Computed values

Within r2SCAN, tin at the Σ13 (31-40)[0001] symmetric tilt boundary of hexagonal close-packed Ru (Ru-site substitution at the loosest site, GB area per solute 0.83 nm²) (remark: this method missed its lab check) is found to have an energy change on moving the solute from a substitutional site in bulk Ru to the segregation site of -1.17 eV.